{"compound": "hexagonal PtGeSi", "space_group": "P6̄2m", "method": "LDA (VWN)", "density of states within about 0.2 eV of the Fermi level [states/eV per atom]": 0.342}
{"compound": "rhombohedral Ba₂Au", "space_group": "R3̄m", "method": "DFT (PBEsol)", "remark": "doubtful: two programs disagree under PBEsol", "energy of formation [eV per atom]": -0.47}
{"compound": "hexagonal AgInSn", "space_group": "P6₃mc", "method": "PET-OMat-S (machine-learned potential)", "energy of formation [eV per atom]": 0.03}
{"compound": "MgZnS2", "space_group": "R3m", "system": "-4.5% biaxial strain in the (0001) plane", "method": "PBEsol on HSE06 bands + spin-orbit coupling", "remark": "doubtful", "electron mobility at 300 K (mean over directions) [cm²/(V s)]": 326.1, "electron mobility at 300 K (in the strained plane, on average) [cm²/(V s)]": 299.1, "electron mobility at 300 K (normal to the strained plane) [cm²/(V s)]": 380.3, "hole mobility at 300 K (mean over directions) [cm²/(V s)]": 26.90, "hole mobility at 300 K (in the strained plane, on average) [cm²/(V s)]": 36.48, "hole mobility at 300 K (normal to the strained plane) [cm²/(V s)]": 7.758}
{"compound": "cubic VFe₃", "space_group": "Pm3̄m", "method": "CHGNet 0.3.0 (machine-learned potential)", "lowest optical phonon at the zone centre (negative if imaginary) [cm⁻¹]": 148.8}
{"compound": "hexagonal divanadium nitride", "method": "PBEsol+DMFT", "largest lasting moment of a d shell in the paramagnet [μB]": 0.149, "largest instantaneous moment of a d shell [μB]": 1.807, "mass enhancement of the quasiparticles": 1.298}
{"compound": "cubic NaSrHgBi", "space_group": "F4̄3m", "method": "DFT (PBEsol)", "theoretical smallest direct gap [eV]": 0.313}
{"compound": "monoclinic CdZn₂S₃", "space_group": "Cc", "method": "PET-OMat-S (machine-learned potential)", "volume [Å³ per atom]": 22.0}
{"compound": "trigonal CaSiSeO₆", "space_group": "P312", "system": "at the lattice parameters of CaGeSeO₆", "method": "HISS+SOC", "lowest optical phonon at the zone centre (negative if imaginary) [cm⁻¹]": 181.7}
{"compound": "rhombohedral BiInSb₂S₆", "space_group": "R3m", "method": "SevenNet-l3i5+D3(BJ) (machine-learned potential)", "volume [Å³ per atom]": 23.3}
{"compound": "monoclinic Ga₂SeS", "space_group": "C2/m", "method": "MS2", "theoretical band gap [eV]": 1.69}
{"compound": "orthorhombic SiH₃Br (monobromosilane)", "space_group": "Pmn2₁", "method": "PET-MAD-S 1.6+D3(BJ) (machine-learned potential)", "volume [Å³ per atom]": 19.0}